Simulation summary

NbZrCN (P4/mmm) (at 12 GPa) was studied in PET-OMat-S (machine-learned potential), where its mean atomic volume equals 11 Å³ per atom. GeYSbS₄ (I-4m2) (pressure: 2 GPa) was studied in PET-MAD-S 1.6 (machine-learned potential), where its mean atomic volume equals 23 Å³ per atom.